Formula  Symmetry  Case  Functional  Remark  Result
a-Si:H (10% H, H12Si108 cell)  -  reaction Si-Si + CH3OH → Si-OCH3 + H-Si of one molecule with one Si-Si bond, one 2.29 Å bond taken as representative, with the attacked Si bonded to 2 H and 2 Si and the leaving Si bonded to 4 Si at angles of 101°, 103° and 132° to the bond  PBE0-D3(BJ) on r2SCAN+rVV10 geometries  a learned potential made the glass; the attacked bond doesn't fully break  theoretical Γ-point band gap of the product supercell 2.37 eV
amorphous In-Ga-Zn-O (In:Ga:Zn = 3:2:1)  -  O atom (neighbours Ga at 1.86 Å (which has 5 O), In at 2.10 Å (6 O), In at 2.12 Å (6 O)), melt-quench model no. 7, without defects, 1 eV smearing, energy calibration from the experimental ZnO peak position  LAK with a full core hole on r2SCAN geometries  not checked against measurements; a learned potential made the glass  O K-edge σ_abs at peak 1 of 2 0.93 Mb; O K-edge XAS intensity at the top of peak 2 of 2 (as a cross section) 0.68 Mb
HF-mediated Ge–O cleavage of Ge(OH)3-OSiH3 in water (cluster model for the oxide of SiGe)  -  2 additional explicit H₂O, etchant at 1 mol L⁻¹, associative reaction path  ωB97M-V/SMD//B3LYP-D4  this method missed its lab check  relative electronic energy of the product complex (separated reactants set to zero) -43.1 kJ/mol
amorphous In-Ga-Zn-O (In:Ga:Zn = 2:1:2)  -  Zn atom (bonded to 4 O; 2.28 Å from the defect) at interstitial H (charge +1; as a hydroxyl; nearest metals Zn at 2.3 Å, Ga at 2.5 Å, Zn at 2.5 Å, In at 2.7 Å and Ga at 2.9 Å)  r2SCAN meta-GGA  such values missed their lab check; a learned potential made the glass  ⁶⁷Zn C_Q 24.8 MHz; electric-field-gradient (EFG) asymmetry η 0.80
amorphous indium gallium oxide with an atomic In:Ga ratio of 1:2  -  O atom (bonded to 2 In and 1 Ga; 2.94 Å from the defect) at an O vacancy holding one H (charge -1; as H on metal; the missing O was bonded to 2 In and 1 Ga; nearest metals Ga at 1.6 Å, In at 2.4 Å, In at 2.5 Å, Ga at 3.2 Å and Ga at 3.4 Å)  r2SCAN meta-GGA  such values missed their lab check; a learned potential made the glass; metals trap two of the electrons, and in HSE06 such forms are almost never as stable as charge +1; includes a lasting rearrangement of the glass  ¹⁷O quadrupole coupling constant (C_Q) 5.09 MHz; electric-field-gradient (EFG) asymmetry η 0.49
the aqueous cleavage of the Ge-N bond of GeF3-NHGe(OH)3 (a cluster model of the oxidised surface of a nitride of Ge) by water  -  3 further explicit waters, in pure water, associative path  r2SCAN-D4/SMD//B3LYP-D4  this method missed its lab check  ΔG_RC relative to isolated reactants (T = 25 °C) 5.0 kJ/mol; free-energy difference at 25 °C (first intermediate, an adduct, minus separated reactants) -25.0 kJ/mol; G_rel of intermediate 2 (adduct, 25 °C, reference: reactants at infinite separation) -38.1 kJ/mol; ΔG‡ for H transfer via TS3 measured from the separated reactants at 25 °C -37.6 kJ/mol; Gibbs energy ΔG at 25 °C of the third intermediate (an adduct) referenced to infinitely separated reactants -47.9 kJ/mol; free energy ΔG at 25 °C of transition state 4 (formation of the Ge-O bond) relative to the free reactants -34.7 kJ/mol
reaction Al(CH3)3* → Al(CH3)2* + CH3* on Al-terminated RuAl(100) precovered with 1.9 chd per nm²  -  1.61 nm² cell, chd: 1,3-cyclohexadiene  optB88-vdW//rev-vdW-DF2  this method puts whole depositions too far uphill; the program warned about an electronic state  energy of reaction with all species adsorbed separately 0.16 eV
single quintuple layer of AlGaSe3 in the α-In2Se3 type with Se-Al-Se-Ga-Se atomic sheets from the bottom  -  coherent reversal at constant lattice from tetrahedral-bottom, octahedral-top, s = all-atom path length, polar form with tetrahedral site at bottom  r2SCAN+rVV10  not checked against measurements  electric potential of the vacuum above relative to the vacuum below at s = 0.35 Å -1.36 V; electric potential of the vacuum above relative to the vacuum below at s = 0.68 Å -1.20 V; electric potential of the vacuum above relative to the vacuum below at s = 1.02 Å -0.97 V; electric potential of the vacuum above relative to the vacuum below at s = 1.35 Å -0.70 V; electric potential of the vacuum above relative to the vacuum below at s = 1.69 Å -0.46 V; electric potential of the vacuum above relative to the vacuum below at s = 2.11 Å -0.19 V
acetic acid adsorbed on hydroxylated tetragonal SrTiO3(001), SrO-ended, with 3.3 OH that bridge two Sr and 3.3 lattice OH per nm²  -  molecular adsorption, coverage 0.83 nm⁻²  rev-vdW-DF2//r2SCAN+rVV10  not checked against measurements; the real surface's reconstruction is left out; the surface is metastable, as it has a lower form; at best metastable, as a reacted form is lower in r2SCAN+rVV10; a bond of the surface opens  E_ads (negative for stable adsorption) -1.10 eV
adsorbed CH3C(CH2)NC(CH2)NC(CH3)CH3 on the Al/Cu-terminated (001) facet of the η2 phase of CuAl (lattice parameters a > c > b)  -  -  rev-vdW-DF2  -  net charge of the adsorbed species by Bader analysis -2.18 e; Δφ on adsorption at 1.48 nm² per adsorbate -0.44 eV; maximum harmonic vibrational wavenumber of the adsorbate 3190 cm^-1
adsorbate-free Au(111) surface  -  ordered monolayer of the phosphonic acid C4H11O3P (R-PO(OH)2 → RPO3* + H2, R = butyl), 2-molecule cell, 3.92 molecules/nm²  BEEF-vdW on rev-vdW-DF2 geometries  this kind of calculation missed its lab check; such changes were mostly too negative; without the herringbone reconstruction  overlayer-induced change in work function ΔW 0.35 eV
amorphous In-Ga-Zn-O (In:Ga:Zn = 1:3:2)  -  O atom (bonded to 2 Ga and 1 Zn; 3.50 Å from the defect) at interstitial H (charge +1; as a hydroxyl; nearest metals Ga at 2.4 Å, Zn at 2.6 Å, In at 3.0 Å, Ga at 3.1 Å and Zn at 3.3 Å)  r2SCAN meta-GGA  not checked against measurements; a learned potential made the glass; without the cell's charged background, about 0.2 eV higher per unit of positive charge; with the core hole its sign may differ  O 1s binding energy shift without final-state effects, relative to the O average in the defect-free film 0.24 eV; O 1s binding energy shift without final-state effects, relative to the same atom in the absence of the defect 0.17 eV
monoclinic hafnium oxide  P2_1/c  La incorporated on the Hf sublattice next to C incorporated on the O sublattice, charge -1, on the O site with 4 Hf at 2.14 to 2.25 Å, atom: O with 2 Hf at 1.98 to 2.08 Å and 1 La at 2.30 Å, 2.3 Å from the defect  HSE06 ΔSCF on r2SCAN geometries  such values missed their lab check  ΔE_B(O 1s) relative to the same site in the perfect lattice -0.74 eV; ΔE_B(O 1s) relative to the perfect-crystal O site average -1.00 eV
A-lanthanum oxide  -  Y incorporated on the La sublattice next to Y incorporated on the La sublattice, charge +1, spin 1/2, about Cs symmetry, nucleus: La with 7 O at 2.37 to 2.71 Å, 4.34 Å from the atom with the most spin  DD-PBE0 on HSE06 geometries  the isotropic part lacks core polarization  A_iso(¹³⁹La) 8.48 MHz; ¹³⁹La dipolar hyperfine term A_dip (A∥ = A_iso + 2A_dip) 5.42 MHz
aluminum (Al)  Fm-3m  random distribution of Co on the Al sublattice, 12.0 per 100 host sites, ferromagnetic initial configuration  DFT (PBEsol)  -  minimum Co–Co nearest-neighbor distance 2.79 Å; shortest Co–Al distance 2.41 Å; minimum Al–Al nearest-neighbor distance 2.52 Å
anatase TiO2(101) without adsorbates  -  reaction Ti(NMe2)3* → Ti(NMe2)2* + NMe2* (further dissociation; following Ti(NMe2)4 → Ti(NMe2)3* + NMe2*; the grafted Ti is bonded to three O of the surface), lateral cell size 1.16 nm²  r2SCAN+rVV10  -  newly formed N–Ti bond distance in the final state 1.95 Å
α-alumina  -  Ga incorporated on the Al sublattice next to C incorporated on the Al sublattice, charge +2, spin 1/2, about C1 symmetry, nucleus: Al with 6 O at 1.86 to 2.02 Å, 2.02 Å from the atom with the most spin  HSE06 hybrid DFT  the isotropic part lacks core polarization  ²⁷Al principal hyperfine constant A_ii (smallest in magnitude) -8.46 MHz; intermediate-magnitude principal value of the ²⁷Al hyperfine tensor -11.1 MHz; principal ²⁷Al hyperfine coupling of largest magnitude -11.3 MHz
free-standing (001) slab of monoclinic (P21/c) HfO2 with 6 cation layers  -  Sc-doped on Hf sites in a 2×1 cell, 2 Sc and 1 O vacancy per 53 Å² cell, bare, dopants in the outermost cation layer  one-shot HSE06 on r2SCAN+rVV10 orbitals and geometries  not checked against measurements  E_sol, Sc from bixbyite Sc2O3, monoclinic HfO2 given off -0.102 eV per Sc
first intermediate of Si-N bond cleavage by H3PO4 in the silicon nitride cluster model Si(NHSiH3)F2-NHSiH3 in water  -  3 further explicit waters, etchant at 1 mol/L, associative path; at this point: adduct  B3LYP-D4/C-PCM  -  new-bond length d(Si–O) 1.942 Å; angle between the newly formed bond and the leaving-group bond 87 °
zinc-blende SiGe  -  Au incorporated on the Si sublattice, ordered alloy phase, net charge 0, electron spin 1/2, defect symmetry ≈ Cs  r2SCAN on HSE06 geometries  not the lowest state that a search found; the ground state is unsure; sensitive to the k-mesh  sum of Au atomic spin populations 0.16 electrons; sum of Ge atomic spin populations 0.56 electrons; sum of Si atomic spin populations 0.28 electrons
2H-tungsten disulfide  P6_3/mmc  H at an interstitial site next to Cl incorporated on the S sublattice, 2H polytype, at the measured lattice, charge 0, Cs symmetry, local vibrational mode: the 5th highest of 6, mostly of atoms other than the defect's H, in a phonon gap  r2SCAN meta-GGA  its lab check passed, but had no case like this  harmonic vibrational frequency 258 cm^-1; harmonic LVM wavenumber, ³⁷Cl replacing ³⁵Cl on one Cl site 1.85 Å away from the defect's H 252 cm^-1
gallium arsenide (GaAs)  -  Zn incorporated on the Ga sublattice next to Si incorporated on the As sublattice, charge 0, atom: Ga with 1 Si at 2.38 Å and 3 As at 2.46 to 2.50 Å, 2.4 Å from the defect  r2SCAN ΔSCF  such values missed their lab check, which had only other elements; one k-point can split like atoms by about 0.3 eV; less sure, as charge may have moved towards the hole  E_B(Ga 2p) − E_B(Ga 2p, perfect crystal) -0.42 eV; final-state term of the Ga 2p CLS (referenced to the defect-free bulk) -0.11 eV
dissociation of adsorbed RhCl3 into adsorbed RhCl2 and Cl on Al/Rh-terminated RhAl(110) at a preadsorbed Rh coverage of 15.8 nm⁻²  -  lateral cell area: 1.01 nm²  optB88-vdW//rev-vdW-DF2  the same calculation in rev-vdW-DF2 missed its lab check on clean surfaces' barriers; the surface itself rearranges  transition-state energy relative to the gas-phase reactant -5.08 eV
reaction SiH3CH3* → CH3* + SiH3* on Ni-terminated δ-Ni2Si(100) (axes b < a < c) precovered with 2.9 CH2CHCH2 per nm²  -  lateral cell area: 1.05 nm²  RPBE//rev-vdW-DF2  not checked against measurements; the layer rearranges into a higher form than its reference, and a lower one may exist  energy of reaction with all species adsorbed separately 0.63 eV